{"formula": "Li2PdH4", "sg": "I4/mmm", "case": "(101) surface, 14.7 Å film", "xc": "SCAN", "remark": "doubtful: it includes the strain energy of another functional's geometry", "specific surface energy [J/m²]": 0.26}
{"formula": "Sn4PbS3Te2", "sg": "R3m", "case": "(11-20) surface, 4.3 Å film", "xc": "PET-OMAD-S (machine-learned potential)", "specific surface energy [J/m²]": 0.22}
{"formula": "In3GaP4", "sg": "R3m", "case": "(11-20) surface, 4.1 Å film", "xc": "PET-OMat-S (machine-learned potential)", "specific surface energy [J/m²]": 0.46}
{"formula": "In2S3", "sg": "R-3c", "case": "(0001) surface, 5.9 Å film", "xc": "PBE+D3(BJ)", "remark": "doubtful: it includes the strain energy of another functional's geometry", "specific surface energy [J/m²]": 0.48}
{"formula": "hexagonal WMoN₂(112̄0) surface", "sg": "P6̄m2", "case": "5.7 Å film", "xc": "PET-OMAD-S (machine-learned potential)", "specific surface energy [J/m²]": 1.97}
{"formula": "layered hexagonal AlN", "sg": "P63/mmc", "case": "(10-10) surface, 8.6 Å film", "xc": "PBEsol", "specific surface energy [J/m²]": 1.99}
{"formula": "tetragonal Ga₂AlAs₃(100) surface", "sg": "I4̄m2", "case": "6.1 Å film", "xc": "LAK", "remark": "doubtful: it includes the strain energy of another functional's geometry", "specific surface energy [J/m²]": 0.82}
{"formula": "orthorhombic In₃Al₂As₂Sb₃(100) surface", "sg": "Imm2", "case": "8.9 Å film", "xc": "PBE", "specific surface energy [J/m²]": 0.43}
{"formula": "rhombohedral aluminum carbide(112̄0) surface", "sg": "R3̄m", "case": "6.7 Å film", "xc": "r2SCAN", "remark": "doubtful: it includes the strain energy of another functional's geometry", "specific surface energy [J/m²]": 1.98}
{"formula": "ilmenite magnesium metastannate(0001) surface", "case": "14.3 Å film", "xc": "rigid-ion Morse (force field)", "specific surface energy [J/m²]": 0.98}
{"formula": "gold(111) surface", "case": "16.5 Å film", "xc": "r2SCAN+D3(BJ)", "remark": "doubtful: it includes the strain energy of another functional's geometry", "specific surface energy [J/m²]": 1.24, "experiment": "Au (Fm-3m): mean surface energy = 1.39 J/m² (polycrystal)"}
{"formula": "trigonal Cd₂STe(112̄0) surface", "sg": "P3m1", "case": "6.5 Å film", "xc": "PBEsol", "remark": "doubtful: it includes the strain energy of another functional's geometry", "specific surface energy [J/m²]": 0.26}
{"formula": "orthorhombic BaSrBi(010) surface", "sg": "Imm2", "case": "10.4 Å film", "xc": "MACE-MPA-0 (machine-learned potential)", "specific surface energy [J/m²]": 0.32}
{"formula": "beta-nickel diarsenide(010) surface", "case": "14.4 Å film", "xc": "LDA", "remark": "doubtful: it includes the strain energy of another functional's geometry", "specific surface energy [J/m²]": 1.29}
{"formula": "rhombohedral Li₄CdP₂(112̄0) surface", "sg": "R3̄m", "case": "4.4 Å film", "xc": "PET-MAD-S 1.6 (machine-learned potential)", "specific surface energy [J/m²]": 0.50}
{"formula": "TiTaC2", "sg": "R-3m", "case": "(10-10) surface, 4.5 Å film", "xc": "LDA", "remark": "doubtful: it includes the strain energy of another functional's geometry", "specific surface energy [J/m²]": 4.78}